| crystal | space group | functional | remark | result |
|---|---|---|---|---|
| hcp erbium(10-10) on top of hexagonal SrCuAs(11-20), lattice match 3 | - | r2SCAN+rVV10 | - | shortest distance across 2.63 Å; interface dipole 0.364 eV |
| trigonal silver subfluoride (10-10) on top of trigonal silicon nitride (10-10) | - | r2SCAN+rVV10 | this method failed a lab check: work of separation | work of separation 2.05 J/m² |
| marcasite-type osmium diantimonide (010) with an orthorhombic dimolybdenum carbide (111) overlayer | - | r2SCAN+rVV10 with HSE06 band edges | this method failed a lab check: a barrier's change between two metals on one substrate | electron barrier 0.0399 eV; hole barrier 0.845 eV |
| F-43m InSb(110) on Pnma GdScO3(001) | - | r2SCAN+rVV10 | - | work of separation 0.811 J/m²; shortest distance across 2.11 Å; interface dipole 0.810 eV |
| indium(101) coating on zirconia(101) (tetragonal zirconia type) | - | r2SCAN+rVV10 | - | spacing 2.44 Å |
| Cd4Te3Se | Pmm2 | an estimate of the branch point (r2SCAN+rVV10) | - | height of the branch point above the valence-band top 0.91 eV |
| orthorhombic barium germanate (001) on top of cubic cadmium selenide (110) | - | r2SCAN+rVV10 | - | work of separation 0.440 J/m²; shortest distance across 2.22 Å; interface dipole -1.25 eV |
| tetragonal zirconium monosulfide (001) on top of cubic indium arsenide (110) | - | r2SCAN+rVV10 | - | shortest distance across 2.92 Å; interface dipole -1.17 eV |